{"compound": "Zn2InGaO5", "space_group": "P63/mmc, #194", "method": "DFT-r2SCAN", "compression modulus [GPa]": 173}
{"compound": "BaSrCeHfO6", "space_group": "P-1, #2", "method": "DFT-r2SCAN", "compression modulus [GPa]": 140}
{"compound": "InGeO3", "space_group": "P-31m, #162", "method": "DFT-r2SCAN", "compression modulus [GPa]": 116}
{"compound": "PbMg2Cl6", "space_group": "P-31m, #162", "method": "DFT-r2SCAN", "compression modulus [GPa]": 13}
{"compound": "Ca3PN", "space_group": "Pm-3m", "method": "r2SCAN+rVV10", "compression modulus [GPa]": 70}
{"compound": "Mg3IrO6", "space_group": "R3, #146", "method": "DFT-r2SCAN", "compression modulus [GPa]": 157}
{"compound": "Tc3Co", "space_group": "P63/mmc, #194", "method": "DFT-PBEsol", "compression modulus [GPa]": 322}
{"compound": "CoScTe", "space_group": "F-43m, #216", "method": "DFT-r2SCAN", "compression modulus [GPa]": 121}
{"compound": "MgHg2Se3", "space_group": "Cmc21", "method": "r2SCAN+U", "compression modulus [GPa]": 49}
{"compound": "HoVB4", "space_group": "Pbam", "method": "DFT-r2SCAN", "compression modulus [GPa]": 219}
{"compound": "MnP-type RhGe", "method": "DFT-r2SCAN", "compression modulus [GPa]": 169}
{"compound": "KFeO2", "space_group": "Immm, #71", "method": "r2SCAN+U", "compression modulus [GPa]": 49}